Simulation summary

DFT-PBEsol run on Ta48Ti12N40 in amorphous form, amorphized by a melt-quench cycle (remark: one sample is partly crystalline; a learned potential made the glass) finished: typical spacing between each titanium atom and the closest other titanium atom = 2.91 angstrom, typical Ti-to-nearest-N distance = 2.02 angstrom, typical Ti-to-nearest-Ta distance = 2.81 angstrom, typical spacing between each nitrogen atom and the closest other nitrogen atom = 2.71 angstrom, typical N-to-nearest-Ta distance = 2.07 angstrom, typical spacing between each tantalum atom and the closest other tantalum atom = 2.79 angstrom
r2SCAN ΔSCF on r2SCAN+rVV10 geometries run on bare Cu(100), Cl atom (in ClH2Si; bonded to Si, and to Cu of the surface) of reacted SiH2Cl2 (split into ClH2Si (on Cu) and Cl (on Cu)), coverage 0.99 per nm² (remark: its lab check passed, but had no case like this; other products may be lower) finished: Cl 2p3/2 core-level binding energy (CLBE, Fermi-level reference, aligned to one measured peak) = 199.24 eV
RPBE//rev-vdW-DF2 run on the reaction Mo(C6H6)2* + O* → Mo(cyclo[CCHCHCHCHCH])(C6H6)* + OH* on Mo(321) precovered with 10.8 O per nm², 1.67 nm² cell (remark: the barrier may be too high, as the path starts above the reactants' lowest state; it binds differently on the clean surface; the clean surface's cell may differ in width) finished: TS energy shift, covered minus clean surface, gas-referenced = 4.88 eV
dielectric-dependent range-separated hybrid r2SCAN run on interstitial Re inside the layer in free-standing monolayer 2H-WSe2 (remark: the same atoms are lower as another defect; its charges may be different centres; such values missed their lab check) finished: E(+/0) - E_VBM = 0.98 eV, E_CBM - E(+/0) = 1.59 eV, vacuum-referenced (+1/0) charge transition level = -4.78 eV, E(0/-) - E_VBM = 1.52 eV, E_CBM - E(0/-) = 1.06 eV, vacuum-referenced (0/-1) charge transition level = -4.25 eV
optB86b-vdW on r2SCAN geometries run on ZrSi2 (space group Cmcm, No. 63), Mo(Zr), chemical potentials bounded by the elemental phases or spontaneous vacancy formation, competing compounds not considered (remark: not checked against measurements) finished: solution energy of Mo under Zr-rich conditions, relative to bulk Mo = 2.24 eV, solution energy of Mo under Si-rich conditions, relative to bulk Mo = 0.23 eV
PBEsol at r2SCAN's lattice run on ordered Hf0.5Zr0.5O2 (space group Pc, No. 7), C(O)-Sc(Hf), polar orthorhombic phase, Hf and Zr in alternate (001) planes, charge +2, at a 3-fold site of O, C1 symmetry, local vibrational mode: the highest of 2, mainly a stretch of O-C (remark: its lab check passed, but had no case like this) finished: harmonic wavenumber = 1136 cm^-1
DFT-PBEsol run on diffusion of P along the Σ11 (113)[1-10] symmetric tilt GB in fcc Ir (remark: the same calculation in r2SCAN missed its lab check) finished: E_seg relative to the most stable bulk Ir site (negative = bound) = -0.98 eV
binary-encounter-Bethe (BEB) theory on G0W0 levels//ωB97X-D3(BJ) run on gaseous NiOBr, name: bromooxonickel (remark: not checked against measurements) finished: peak electron-impact TICS = 8.80 Å², E(σ_max) for electron-impact ionization = 83 eV
HSE06 on r2SCAN geometries run on AlP (F-43m) with Cd on 6.25% of the Al sites (1.5×10²¹ cm⁻³), periodic array of neutral dopants, at the undoped r2SCAN lattice, no spin-orbit coupling (remark: not checked against measurements) finished: number of free holes per dopant atom = 1, calculated host bandgap before doping = 2.284 eV
HISS run on sinoite (Si2N2O), N(O), total magnetic moment 1 μB for q = 0 and 0 μB for q = -1 finished: ΔQ (0/-1) = 1.42 amu^½ Å, largest single-atom relaxation between charge states 0 and -1 = 0.22 angstrom
HSE06 ΔSCF on r2SCAN geometries run on CuAu-I ordered InGaAs2 (space group P-4m2), S on As's site next to Zn on Ga's site, In and Ga in alternate (001) planes (the real alloy is mostly random), charge 0, atom: As with 1 Ga at 2.46 Å, 1 Zn at 2.46 Å and 2 In at 2.60 Å, 2.5 Å from the defect (remark: such values missed their lab check; one k-point can split like atoms by about 0.3 eV) finished: ΔBE(As 3d) vs. defect-free bulk = -0.26 eV
r2SCAN+rVV10 with HSE06 band edges run on orthorhombic Sb2Se3 (space group Pnma, No. 62), Cl(i) (remark: a lower state may be missing; the guest may have taken a host atom's site) finished: E(3+/+) - E_VBM = 0.37 eV, E_CBM - E(3+/+) = 1.04 eV, E(+/-) - E_VBM = 0.66 eV, E_CBM - E(+/-) = 0.75 eV